DFT results

Calculations on CoAl2Mo8S20 (#164) with DFT-PBEsol yield a volume of 17.7 Å³/atom.
Calculations on Ti2Mo3Mn6In (#71) with DFT-r2SCAN yield a density of 7.57 g/cm³, an energy above competing phases of 164 meV/atom, a cohesive energy of 3.94 eV/atom and a states at Fermi level of 0.75 per eV per atom.